Computed values

r2SCAN predicts that tetragonal BiSc₄Te₃ (I4/mmm) has a density of 6.19 g/cm³, an energy above competing phases of 60 meV/atom, a cohesive energy of 4.32 eV/atom and a states at Fermi level of 0.64 per eV per atom.
r²SCAN+rVV10 gives hexagonal SrIn₂As₂ (P6₃/mmc) a density of 5.52 g/cm³, an energy above competing phases of -61 meV/atom and a cohesive energy of 3.47 eV/atom.
r2SCAN predicts that monoclinic PtSnO₄ (P2/m) has a density of 9.10 g/cm³, an energy above competing phases of 27 meV/atom and a cohesive energy of 4.60 eV/atom.
r²SCAN+rVV10 predicts that cubic Sc₆Sn₂O (Fm3̄m) has a density of 4.89 g/cm³, an energy above competing phases of 42 meV/atom, a cohesive energy of 5.05 eV/atom and a states at Fermi level of 0.52 per eV per atom.
r²SCANh predicts that TcCd11As24 (C222) has a density of 5.78 g/cm³ and an energy above competing phases of 77 meV/atom.
r2SCAN predicts that θ-tantalum(III) nitride (P6̄m2) has a density of 15.03 g/cm³, an energy above competing phases of 20 meV/atom, a cohesive energy of 7.67 eV/atom and a states at Fermi level of 0.03 per eV per atom. Experiment gives TaN (hexagonal, P-62m) a cohesive energy of 7.8 eV per atom (atomization enthalpy at 298 K, thermochemical cycle). Experiment gives TaN (phase not stated) a density of 13.7 g/cm³.
r2SCAN predicts that hcp Hf (P63/mmc) has a density of 13.26 g/cm³, a cohesive energy of 6.36 eV/atom and a states at Fermi level of 0.621 per eV per atom. Experimentally, Hf (P63/mmc) has a density of 13.31 g/cm³ (α, hexagonal, 293 K) and a cohesive energy of 619 kJ/mol, or 6.42 eV per atom (0 K).
r2SCAN gives monoclinic Cu₂HgSiTe₂S₂ (C2) a density of 6.02 g/cm³, an energy above competing phases of 77 meV/atom and a cohesive energy of 3.20 eV/atom.